| crystal | case | theory | remark | result |
|---|---|---|---|---|
| dissociation step *Al(CH$_3$)$_2$ → *Al(CH$_3$) + *CH$_3$ on the (111) facet of Rh | - | RPBE//rev-vdW-DF2 | this method puts whole depositions too far uphill | reaction energy with each species adsorbed separately -0.08 eV |
| polar orthorhombic (Pca21) HfO2 with Al on 12.5% of the cation sites and compensating vacancies on 3.12% of the O sites | (001) film at 0% biaxial strain, one quasi-random Hf28Al4O62 cell | DFT-PBEsol | not checked against measurements; a more distorted form of the stress-free polar phase is lower | a lattice parameter 5.243 Å; b 4.976 Å; unit-cell parameter c 5.025 Å |
| gas-phase dissociation Se(NEtMe)(OH) → Se(OH) + NEtMe | - | CCSD(T)//ωB97X-D3(BJ) | not checked against measurements | dissociation energy at 0 K 2.31 eV |
| dissociation of adsorbed OH into adsorbed H and O on Ru(0001) | - | rev-vdW-DF2 | not checked against measurements | reaction energy with each species adsorbed separately -0.73 eV |
| calcium and titanium co-doped GaN, rocksalt phase, at 25% and 25% of the cation sites, respectively | unstressed, disorder represented by a single Ga$_{24}$Ca$_{12}$Ti$_{12}$N$_{48}$ quasirandom cell | r2SCAN+rVV10 | - | effective number of nearest neighbors of Ga 4.4; mean interatomic distance from Ga to its bonded neighbors 2.040 Å; effective number of nearest neighbors of Ti 4.8; mean interatomic distance from Ti to its bonded neighbors 2.040 Å; effective number of nearest neighbors of Ca 5.8; mean interatomic distance from Ca to its bonded neighbors 2.399 Å |
| one phosphorus atom incorporated on the aluminum sublattice of NiAl at 4.2 Å below the Al/Ni-terminated (110) face | - | RPBE on rescaled rev-vdW-DF2 geometries | the same calculation in rev-vdW-DF2 missed its lab check on pure metals | substitutional incorporation energy (P source: gaseous PH$_3$ minus 3/2 H$_2$, Al sink: crystalline Al) 1.33 eV |
| a-InGaZnO$_4$ obtained at a quenching rate of 270 K ps⁻¹ | O atom (bonded to 3 In and 1 Zn at 2.05 to 2.24 Å), quenched sample no. 8, free of defects | HSE06 on r2SCAN geometries | such values missed their lab check; a learned potential made the glass; the sign means little, as η is near 1 | ¹⁷O QCC (C_Q) -2.62 MHz |
| β-ZrF4(100) | reaction Zr(acac)* + F* + Hacac(g) → Zr(acac)2* + HF(g) at a top Zr atom (originally bonded to 6 F), 1.54 nm² cell | ωB97M-V//r2SCAN+rVV10 | not checked against measurements; crowded by its periodic images | reaction energy of ligand uptake -0.51 eV |